Calculated properties

crystal	case	method	remark	height of the +2/0 charge-state transition level above the valence band maximum of monoclinic HfO₂ [eV]
Ge on Hf's site near the interface of monoclinic HfO2(001) on amorphous SiO2	0.5 Å into the monoclinic HfO2 from interface 2, at a site bonded to 7 O	DFT (r2SCAN)	one site in one model; involves a charge at which the stack's own anions bond to each other; the same calculation in HSE06 missed its lab check	0.39